Computed values

Calculations on the (001) surface of MoMn3B4 in Pm with r2SCAN meta-GGA yield a surface energy σ of 2.4 J/m^2.

Calculations on the (211) surface of L12 Pt3Sn in Pm-3m with r2SCAN meta-GGA yield a surface energy σ of 1.6 J/m^2.

With r2SCAN meta-GGA, we obtain for the (110) surface plane of ordered Ta0.5Nb0.5O2 in No. 88 a surface energy σ of 1.3 J/m^2.

Calculations on the (021) surface of Ca3SnSe4 in Pmmm with r2SCAN+rVV10 yield a surface energy σ of 0.6 J/m^2.

With r2SCAN meta-GGA, we obtain for the (20-1) surface plane of La4Zn2N in No. 12 a surface energy σ of 0.8 J/m^2.

With r2SCAN+rVV10, we obtain for the (110) surface of Hg7Cd24NbTe32 in Cm a surface energy σ of 0.5 J/m^2.

With r2SCAN meta-GGA, we obtain for the (100) surface plane of L10 PdAg in No. 123 a surface energy σ of 1.4 J/m^2.

Calculations on the (112) surface of La2Ni4CuGe3 in P-4m2 (no spin) with r2SCAN meta-GGA yield a surface energy σ of 1.2 J/m^2.

Calculations on the (10-10) surface plane of Sc3Mg3Pt2 in No. 189 with r2SCAN meta-GGA yield a surface energy σ of 1.1 J/m^2.

With r2SCAN meta-GGA, we obtain for the (001) surface plane of LiBa3Ru2O9 in No. 63 a surface energy σ of 0.6 J/m^2.

Calculations on the (11-20) surface plane of CoSn in No. 194 with r2SCAN meta-GGA yield a surface energy σ of 1.3 J/m^2.

Calculations on the (321) surface of Y12Co6Si in Im-3 with r2SCAN meta-GGA yield a surface energy σ of 1.2 J/m^2.

With r2SCAN meta-GGA, we obtain for the (11-22) surface plane of ScPtP in No. 187 a surface energy σ of 1.2 J/m^2.

With r2SCAN meta-GGA, we obtain for the (001) surface of Mg3Au6Cd in P21/m a surface energy σ of 0.9 J/m^2.

Calculations on the (110) surface plane of MgNb2O6 in No. 14 with r2SCAN meta-GGA yield a surface energy σ of 0.9 J/m^2.

Calculations on the (110) surface plane of TiNi6Zn in No. 65 with r2SCAN meta-GGA yield a surface energy σ of 2.0 J/m^2.